DFT results

Compound & Case & Functional & Remark & ⟨ΔE$_{centroid}$⟩ (O K-edge XAS, same atom with defect minus without, mean over 24 sites) [eV] & First-moment (centroid) shift ΔE of the O K-edge absorption versus the same atom in the defect-free host, lowest of 24 sites [eV] & O K-edge absorption centroid shift relative to the same atom without the defect, maximum over 24 sites [eV] & Standard deviation (1σ) of the O K-edge absorption centroid shift over 24 sites [eV] & Defect-induced shift of the O K-edge XANES centroid for the same atom (mean of the 5 sites with 3 In + 1 Zn coordination) [eV] & O K-edge XAS centroid shift versus the same atom in the defect-free cell, averaged over 5 sites with 1 In, 1 Ga and 2 Zn neighbours [eV] \\
\hline
amorphous multicomponent oxide with In, Ga and Zn cations in a mole ratio of 3:1:2 & O atom (of those within 4 Å) whose 1s level changes most at an O vacancy (charge 0) & r²SCAN with a full core hole & such values missed their lab check; a learned potential made the glass; some sites may ionize in a larger cell; some sites include a lasting rearrangement of the glass & -0.04 & -0.43 & 0.33 & 0.21 & 0.06 & -0.09 \\